| formula | space group | functional | energy of mixing from SrTl2As2 and SrTl2P2 in the R-3m structure [meV/atom] |
|---|---|---|---|
| As4P2Sr3Tl6 | P-1 | r2SCAN | 1.843 |